Simulation summary

According to r²SCAN+rVV10, MgAlAsSe (space group R3m) has a density of 3.51 g/cc, a formation energy with respect to competing phases of 67 meV per atom and an atomization energy per atom of 3.80 eV per atom.

According to r²SCAN, without spin-orbit coupling, Hg1 Li2 O4 Si1 (space group I-42m, No. 121) has a CBM effective mass of 0.37 m_0.

According to DFT-r2SCAN, Al3 Ga4 Ge16 Sr4 (space group P-43n, No. 218) has a density of 5.11 g/cc, an atomization energy per atom of 3.68 eV per atom and a total DOS at the Fermi energy of 0.166 per eV per atom.

According to DFT-r2SCAN, B6 Dy2 Ni3 (space group Cmmm, No. 65) (remark: 4f moments left out; the magnetic order is undecided) has a net magnetization of 0.05 μ_B/atom.

At the r²SCAN, at 300 K with vibrations level, Be6 O8 Si1 (space group P-42m, No. 111) shows a r2SCAN volume at 300 K including vibrational effects of 7.66 Å³ per atom.

According to DFT-r2SCAN, C3 N1 Ta4 (space group Pm-3m, No. 221) has a net magnetization of 0.00 μ_B/atom.

At the r²SCAN+rVV10 level, a (311) slab of C15 TaV2 shows a surface energy σ of 3.15 J m-2.

At the r²SCAN+rVV10 level, As1 S1 Th1 (space group P4/nmm, No. 129) shows a formation energy from the elements of -1.79 eV per atom.